Calculated properties

rev-vdW-DF2//r2SCAN+rVV10 gives imidazole adsorbed on Si(100)-(2×1), with one OH and one H on each dimer, and every OH on the same side of the row (intact molecule, surface coverage 0.85 nm^-2) (remark: not checked against measurements) an adsorption energy (negative if bound) of -0.78 eV.
r2SCAN+rVV10 predicts that SiHCl3 adsorbed on bare C54-TiSi2(001) (coverage 0.64 per nm², intact) (remark: not checked against measurements; the thin slab distorts; the surface is metastable, as it has a lower form; at best metastable, as a reacted form is lower in r2SCAN+rVV10) has an adsorption energy (negative if bound) of -0.80 eV.